VAgCaO₄ (Cmcm) by DFT (r2SCAN) => volumetric mass density 4.48 g/cm³, decomposition energy ΔEd (compound minus competing phases) -11 meV/atom, cohesive energy 5.41 eV atom⁻¹
Pd₄LiH₄ (I4/m) by DFT (r2SCAN) => intrinsic (phonon-limited) resistivity along the easy transport direction at room temperature 18.95 micro-ohm cm
copper chromium diselenide (R3m) by DFT (r2SCAN) => net spin moment 0.00 μ_B/atom
Li3Al (I4/mmm) by anisotropic Eliashberg theory in r²SCAN => superconducting transition temperature from anisotropic Eliashberg theory with the r2SCAN functional 1.8 K
PdRbCsP₂ (Cmcm) by hybrid DFT (HSE06) => calculated energy gap 1.67 eV
ScTbS₃ (Pnma) by hybrid DFT (HSE06) (remark: 4f levels left out) => calculated smallest valence-to-conduction band separation at the same k-point 2.94 eV
Na3As (P63/mmc) by G₀W₀@r²SCAN (with r²SCAN's spin-orbit coupling added) => calculated minimum direct band gap (G0W0+SOC) 1.15 eV, calculated offset of the smallest direct gap above the band gap in G0W0 with SOC 0.00 eV
Zn₃Li₃Si (P3̄m1) by r²SCAN+rVV10 => average volume per atom 14.7 A^3/atom
Hf₄N₅ (I4/m), wavelength: 633, thickness: 10 by DFT-PBE => color coordinate b* -8, C*ab 11, fraction of incident solar radiation absorbed by a flat surface 62 %, VLT of a 10 nm film 58 %, width of the energy window where the principal components of Re ε differ in sign 0.00 eV
Ir₃Zr₃Hf₂H (P6₃/mcm) by DFT (r2SCAN) => average volume per atom 17.3 A^3/atom
RbPH₂S₄ (Fdd2) by r²SCAN+rVV10 => dn_avg/dP 72.42 10⁻³ per GPa, largest longitudinal-mode acousto-optic figure of merit 150.07 10⁻¹⁵ s³/kg, largest Brillouin scattering figure of merit n⁷p²/ρv 1983.3 10⁻⁹ m² s/kg
Na2ZnGeO4 (Pc) by DD-r²SCANH with spin-orbit coupling => calculated energy gap 6.52 eV
Pd2CdIn2 (P-3m1) by DFT-PBEsol => volumetric mass density 9.49 g/cm³, density of states at the Fermi energy 0.37 per eV per atom
Cs8Hf4AsF21 (P3m1) by PBE0 => net spin moment 0.00 μ_B/atom
Bi₂Sr₂IBr (P4mm), species: O2 by rev-vdW-DF2 => energy release (−ΔE) on reactive uptake of O₂ 8.63 eV per molecule, first-step gravimetric O₂ capacity 0.6 %
CaPdPb (P-62m) by DFT-PBE => volumetric mass density 8.16 g/cm³, decomposition energy ΔEd (compound minus competing phases) -38 meV/atom, cohesive energy 3.47 eV atom⁻¹, density of states at the Fermi energy 0.50 per eV per atom
distrontium nitride (P3̄m1) by DFT-PBEsol => electrical resistivity at 300 K 8.4 micro-ohm cm
RuLuH (P4/mmm) by PBEsol with the coupling to phonons => Sommerfeld coefficient 3.11 mJ/(mol K²)
WTaCsO₆ (R3m) by DFT (r2SCAN) => net spin moment 0.00 μ_B/atom
nickel diarsenide (Fm3̄m) by DFT-PBEsol => ΔEf -0.17 eV atom⁻¹
BiSbO3 (Pna21), temperature: 300 by Boltzmann equation in PET-MAD, on a structure that the potential relaxed and DFT didn't => average κL at room temperature (MLIP, BTE) 1.18 W/(m·K), lattice thermal conductivity along the most conductive direction at room temperature from the Boltzmann transport equation with a machine-learned potential 1.48 W/(m·K), κL along the lowest-κ direction at room temperature (MLIP, BTE) 0.77 W/(m·K), κph anisotropy ratio (max/min, 300 K, MLFF + BTE) 1.92, average lattice thermal conductivity without isotope scattering at room temperature from the Boltzmann transport equation with a machine-learned interatomic potential 1.18 W/(m·K), mean relative phonon linewidth at room temperature (BTE, machine-learning potential) 4.2 %
Al₂NiSc (Cmcm) by DFT (r2SCAN) => average volume per atom 15.8 A^3/atom
MgCuSn3P5 (C2) by r²SCAN+rVV10 => maximum eigenvalue of the hole effective-mass tensor 5.45 m0, energy separation between the highest and second-highest valence bands at the VBM k-point 0.18 eV, minimum interband spacing to the next-higher band over near-edge electron states 0.37 eV, closest approach in energy of the top valence band to the next lower band around the VBM 0.10 eV, energy separation between the CBM and the opposite-spin conduction band edge 0.00 eV, splitting between the spin-up and spin-down valence band maxima 0.00 eV
BiSnNb₆ (Pm3̄), (221) facet by DFT-PBEsol => surface energy γ 2.08 J m⁻²